HfTe3Tl2 (space group P2_1/m, no. 11), temperature: 600, carriers: electrons, doping: 19; r2SCAN; second-best-axis μn at 600 K computed with AMSET 3 cm² V⁻¹ s⁻¹; fraction of electron scattering due to polar phonons in the pure crystal at 600 K 97 %; electron POP scattering rate at 600 K (undoped crystal) 244.2 per ps; μn from AMSET at 600 K and 10¹⁹ electrons/cm³ 9 cm² V⁻¹ s⁻¹; n-type electrical conductivity from AMSET at a carrier density of 10¹⁹ cm⁻³ and T = 600 K 81 S/cm; peak n-type thermoelectric power factor S²σ at 600 K along the most favorable axis, from AMSET 19.2 μW/(cm K²)